AlGaPbS<sub>4</sub> (space group P4/nbm) was studied in CAM-B3LYP, where its theoretical lowest direct bandgap equals 5.492 eV, its G<sub>VRH</sub> equals 21.34 GPa, its Young's modulus (Voigt–Reuss–Hill average) equals 54.30 GPa, its elastic tensor component C<sub>11</sub> equals 56.55 GPa, its elastic tensor component C<sub>12</sub> equals 30.41 GPa and its elastic tensor component C<sub>13</sub> equals 18.58 GPa.